{"formula": "Ba2TaNbO6", "sg": "Fm-3m", "case": "substitutional Fe impurity at the Ta site (Fe_{Ta}), 1 out of 4", "xc": "DFT-PBEsol", "substitution energy [eV]": 2.66}
{"formula": "(110) NbW surface", "sg": "P4/nmm", "case": "film thickness 11.2 Å", "xc": "hybrid DFT (HSE06)", "work function [eV]": 3.92}
{"formula": "YScSe2", "sg": "R3m", "xc": "DFT-PBEsol", "density of states within about 0.2 eV of the Fermi level [states/eV per atom]": 0.332, "mean Fermi velocity [10⁵ m/s]": 3.008, "shear modulus (Hill average) [GPa]": 50.10, "Young's modulus (Hill average) [GPa]": 126.2, "elastic constant C11 [GPa]": 138.9, "elastic constant C12 [GPa]": 48.85}
{"formula": "CaZn3Ge2", "sg": "C2/m", "case": "(100) surface, 7.2 Å film", "xc": "DFT (r2SCAN)", "surface energy [J/m2]": 0.81}
{"formula": "AgGaO2", "sg": "Pna21", "case": "Cd substituting for Ga, 1 in 8", "xc": "DFT (r2SCAN)", "lattice constant a [Å]": 5.602, "lattice constant b [Å]": 7.145, "lattice constant c [Å]": 5.529, "mean distance from the doped site to its 4 nearest neighbours [Å]": 2.164, "change in volume per atom [%]": 1.398}
{"formula": "(001) aluminium niobate surface", "sg": "P2/c", "case": "film thickness 9.7 Å", "xc": "DFT-PBEsol", "ionization energy [eV]": 6.81}
{"formula": "Y2Pt3PdGa2", "sg": "P3m1", "case": "neutral missing Pt atom (v_{Pt}) (next to 3 Ga, 4 Pt and 4 Y), 32-site supercell, all Δμ = 0 relative to the elemental phases", "xc": "OFR2", "remark": "doubtful: it includes the strain energy of another functional's geometry", "defect formation energy [eV]": 1.74}
{"formula": "FePdNi", "sg": "I4mm", "xc": "EAM (force field)", "lowest optical phonon at the zone centre (negative if imaginary) [cm⁻¹]": 139.2}
{"formula": "Sc2Au3In", "sg": "P-3m1", "xc": "PET-OMat-S (machine-learned potential)", "lowest optical phonon at the zone centre (negative if imaginary) [cm⁻¹]": 34.73}
{"formula": "MgGa", "sg": "Cmcm", "case": "(100) surface, 9.8 Å film", "xc": "TM", "remark": "doubtful: it includes the strain energy of another functional's geometry", "surface energy [J/m2]": 0.98}
{"formula": "(100) TiCoNiZn surface", "sg": "I-4m2", "case": "film thickness 7.7 Å", "xc": "vdW-DF-C09", "density of states within about 0.2 eV of the Fermi level [states/eV per atom]": 0.786}
{"formula": "SrCa2Zn2Si2", "sg": "R-3m", "xc": "hybrid DFT (HSE06)", "density of states within about 0.4 eV of the Fermi level [states/eV per atom]": 0.297}